HfZr2C3, (10-10) film, about 11 Å thick ({211} on the underlying cubic axes), with Ge for the outermost C by GGA-PBEsol → work function 4.7 eV